a C vacancy with added 4 H near the interface of SiO2 on the polar faces of 4H-SiC, 3.8 Å into the 4H-SiC from interface 1, the Si face, (0001), of 4H-SiC against SiO2 by HISS (remark: one site in one model; the same calculation in HSE06 missed its lab check) => transition level above valence band of 4H-SiC (+2/0) 0.88 eV